Q: What does PBE give for Ag3CuBr4 (No. 215)?
A: The birefringence (extraordinary less ordinary index) is 0.000.

Task: estimate the LDA result for a (110) slab of L10 ZnNi (slab thickness = 9.6 Å).
Answer: work function 4.75 eV

Q: What does MACE-MPA-0+D3(BJ) (machine-learned potential) give for a two-dimensional (2D) nanosheet of AlSe (No. 12) (4L)?
A: The cleavage energy is 0.29 J/m².

Q: What does MACE-MPA-0 (machine-learned potential) give for a neutral N-site vacancy (VN) (next to 3 Ge) in HfGe5N8 (No. 82) (vs. pure elements, 28 atoms/cell)?
A: The formation energy is 1.38 eV.

Task: estimate the LDA (VWN) result for a (110) slab of ZB GaAs (slab thickness = 10.1 Å) (remark: doubtful: it includes the strain energy of another functional's geometry).
Answer: surface energy 0.80 J/m²
As measured, the (110) surface of GaAs (F-43m) has a surface energy of 0.87 J/m² ((110) face, fracture energy, fracture experiments).

Task: estimate the HSE06@PBE result for a (100) slab of polar orthorhombic ZrO2 (slab thickness = 10.6 Å).
Answer: computed band gap 5.64 eV
As measured, bulk ZrO2 (phase not stated) has a band gap of 5.7 eV (approximate).

Task: estimate the PBEsol result for a two-dimensional (2D) nanosheet of MoWS2O2.
Answer: electron affinity 4.28 eV

Q: What does PBE+D3(BJ) give for BiLiO3 (No. 148)?
A: The electron effective mass is 0.37 electron masses.

Q: What does PBE give for P substituting for N (PN) (next to 3 Ta and 3 W) in W2TaCN2 (No. 8) (25% P doping)?
A: The lattice constant a is 7.844 Å, the lattice constant b is 3.003 Å, the lattice constant c is 5.944 Å, the mean distance from the doped site to its 6 nearest neighbours is 2.348 Å and the change in volume per atom is 7.734 %.

Task: estimate the r²SCAN result for a (100) slab of ZrGeO4 (No. 119) (slab thickness = 7.7 Å) (remark: doubtful: it includes the strain energy of another functional's geometry).
Answer: surface energy 0.95 J/m²

Q: What does PET-OMat-S+D3(BJ) (machine-learned potential) give for Zn5Mg3Se6Te2 (No. 1)?
A: The volume is 25.3 Å³ per atom.

Task: estimate the r2SCAN+rVV10 result for a (110) slab of AlCuCoW (No. 99) (slab thickness = 5.9 Å) (remark: doubtful).
Answer: work function 4.65 eV

Task: estimate the PET-OMat-S (machine-learned potential) result for a two-dimensional (2D) nanosheet of CrTiBr2Cl4.
Answer: formation energy -1.44 eV per atom

Task: estimate the PBEsol result for a neutral Al-site vacancy (VAl) (next to 12 Al) in Al6Ga (No. 12) (35-site supercell).
Answer: density of states within about 0.4 eV of the Fermi level 0.406 states/eV per atom

Task: estimate the PBEsol result for a (001) slab of rutile-type SiO2 (slab thickness = 6.7 Å).
Answer: ionization energy 6.84 eV
In the lab, SiO2 (amorphous) shows an ionisation energy of 9.4 eV.

Task: estimate the r²SCAN result for a (11-20) slab of MoNbN2 (No. 156) (slab thickness = 7.3 Å).
Answer: computed band gap 0.00 eV

Q: What does PW91 give for TlIn3SbBi3 (No. 38)?
A: The density of states within about 0.4 eV of the Fermi level is 0.414 states/eV per atom.

Task: estimate the HSE06@PBE result for Ru substituting for Mo (RuMo) in a sheet of MoWO4 (1-in-6 replacement) (remark: doubtful).
Answer: computed widest gap near the Fermi level 1.404 eV

Q: What does PET-OMAD-S (machine-learned potential) give for Al2In3BN6 (No. 157)?
A: The shear modulus (Hill average) is 77.14 GPa, the Young's modulus (Hill average) is 200.8 GPa, the highest zone-centre vibration of the computed cell is 911.2 cm⁻¹, the Poisson's ratio (Hill average) is 0.302, the longitudinal speed of sound in a polycrystal is 6.906 km/s and the transverse speed of sound in a polycrystal is 3.679 km/s.

Q: What does PBE give for Ti2TaPd3Si3 (Amm2)?
A: The density of states within about 0.4 eV of the Fermi level is 0.577 states/eV per atom.

Q: What does rev-vdW-DF2 give for α-PbO (P4/nmm)?
A: The lattice constant a is 4.032 Å, the lattice constant c is 5.040 Å, the density is 9.045 g/cm³, the mean distance to the nearest neighbour is 2.341 Å and the mean spacing of the layers is 5.040 Å.
In the lab, PbO (P4/nmm) shows a = 3.96 Å (litharge (red, α, B10 type)) and a density of 9.334 g/cm³ (litharge, 300 K, X-ray cell volume).

Task: estimate the PBEsol result for ScAgGe (P-62m).
Answer: formation energy -0.64 eV per atom

Q: What does PBEsol give for the (010) surface of Ca2GaSb (Amm2) (9.2 Å film)?
A: The work function is 3.51 eV.

Q: What does revPBE+D3(BJ) give for Al2NAs (No. 115)?
A: The volume is 15.2 Å³ per atom.